DFT results

Calculations on MnVFeSi (#119) (superlattice, 3/3 stacking) with PBEsol+DMFT yield a largest lasting moment of a d shell in the paramagnet of 1.926 μB and a largest instantaneous moment of a d shell of 2.529 μB.
Calculations on Pt₂SnGeO₂ (#7) (superlattice, 2/2 stacking) with r²SCAN yield a volume of 15 Å³ per atom.
With WC, we obtain for Ga₂In₂PAs₃ (#25) a computed band gap of 0.0 eV.
Calculations on Hf4S2Se5Te (P3m1) with MN12-SX yield a computed band gap of 0.0 eV.